With DFT (PBEsol), we obtain for the (110) surface of TiTa2Ru4Al in P4/mmm (4.4 Å film) a density of states within about 0.2 eV of the Fermi level of 0.736 states/eV per atom. Calculations on the (010) surface of W3CrB4 in Imm2 (7.7 Å film) with DFT (PBEsol) yield a density of states within about 0.2 eV of the Fermi level of 0.639 states/eV per atom, a spin polarisation near the Fermi level of 2.07 % and a largest spin moment on one atom of 0.958 μB. Calculations on the (10-11) Ni2AuIn4 surface in R-3m, rhombohedral (7.2 Å thick) with HSE06 hybrid DFT yield a density of states within about 0.2 eV of the Fermi level of 0.414 states/eV per atom. Calculations on the (001) surface of MnNi2 in I41/amd (5.4 Å film) with PBEsol+SOC yield a density of states within about 0.2 eV of the Fermi level of 1.308 states/eV per atom, a largest spin moment on one atom of 3.570 μB and a largest orbital moment on one atom, in size of 0.023 μB. With WC, we obtain for the (001) surface of La5Pt2 in C2/c (10.8 Å film) a density of states within about 0.2 eV of the Fermi level of 1.273 states/eV per atom. With r2SCAN meta-GGA, we obtain for the (100) Ti5Au2Al surface in I4/mmm, tetragonal (8.0 Å thick) a density of states within about 0.2 eV of the Fermi level of 1.046 states/eV per atom. With DFT (PBEsol), we obtain for the (110) surface of Pt3Ni2Au in P4/mmm (3.9 Å film) a density of states within about 0.2 eV of the Fermi level of 1.510 states/eV per atom, a spin polarisation near the Fermi level of -49.56 % and a largest spin moment on one atom of 0.859 μB. With HISS, we obtain for MgY4Te5 in I4/m, tetragonal a density of states within about 0.2 eV of the Fermi level of 0.474 states/eV per atom. With r2SCAN meta-GGA, we obtain for LaCoGe3 in I4mm a density of states within about 0.2 eV of the Fermi level of 0.354 states/eV per atom. With DFT (PBEsol), we obtain for La3Pd2CuAl3 in P-62m, hexagonal a density of states within about 0.2 eV of the Fermi level of 0.568 states/eV per atom, a shear modulus (Hill average) of 37.09 GPa, a Young's modulus (Hill average) of 97.01 GPa, an elastic constant C11 of 112.5 GPa, an elastic constant C12 of 56.32 GPa and an elastic constant C13 of 69.95 GPa. Calculations on the (001) Hf5NbRu6 surface in Immm, orthorhombic (13.6 Å thick) with r2SCAN meta-GGA yield a density of states within about 0.2 eV of the Fermi level of 0.513 states/eV per atom. With DFT (PBEsol), we obtain for the (110) Ta3Mo3C4 surface in P4mm, tetragonal (8.8 Å thick) a density of states within about 0.2 eV of the Fermi level of 0.496 states/eV per atom. With DFT-LDA, we obtain for MgSc2Hf in R-3m, rhombohedral a density of states within about 0.2 eV of the Fermi level of 1.440 states/eV per atom and a mean Fermi velocity of 1.670 10⁵ m/s. Calculations on the (010) YWO4 surface in Cmmm, orthorhombic (6.9 Å thick) with DFT (PBEsol) yield a density of states within about 0.2 eV of the Fermi level of 0.667 states/eV per atom. Calculations on the (110) Mg4Ag5Zn surface in P4/mmm, tetragonal (6.9 Å thick) with vdW-DF-cx yield a density of states within about 0.2 eV of the Fermi level of 0.342 states/eV per atom. With SOGGA, we obtain for the (10-10) Zr3Au3Cu2 surface in P-62m, hexagonal (5.9 Å thick) a density of states within about 0.2 eV of the Fermi level of 1.470 states/eV per atom.